1. ZrPt5Sb (space group P4/mmm): r2SCAN meta-GGA ρλ along the worst axis 26.1 ×10⁻¹⁶ Ω m²
2. YbAgSn (space group P-6m2): r2SCAN meta-GGA ε_2 at 3 eV excluding the intraband (Drude) term 9.6, ε_2 at 5 eV excluding the intraband (Drude) term 7.5
3. Sc3S4 (space group I4/mmm): r2SCAN meta-GGA Sc–S nearest-neighbor distance 2.56 Å
4. RaTa2V2O11 (space group R-3m): HSE06 hybrid DFT theoretical electronic band gap 4.10 eV
5. Pt3Bi2S2 (space group C2/m): r2SCAN meta-GGA average atomic basin volume of platinum from Bader analysis 20.5 Å³, average atomic basin volume of bismuth from Bader analysis 24.9 Å³, average atomic basin volume of sulfur from Bader analysis 22.1 Å³
6. AgAu(CN)4 (space group P2/c): r2SCAN meta-GGA C–N nearest-neighbor distance 1.15 Å, Au–C nearest-neighbor distance 1.99 Å, Ag–N nearest-neighbor distance 2.19 Å
7. Zr5Fe4Co (space group P4/mmm): r2SCAN meta-GGA 4d-projected local density of states at the Fermi level per eV per zirconium atom 0.43, 3d-projected local density of states at the Fermi level per eV per iron atom 0.39, 3d-projected local density of states at the Fermi level per eV per cobalt atom 0.29
8. Fe3Co4Ga (space group P4/mmm): r2SCAN meta-GGA electron occupation of the 4p subshell per gallium atom 2.9, E_F-referenced center of mass of the occupied Ga 4p partial DOS -4.14 eV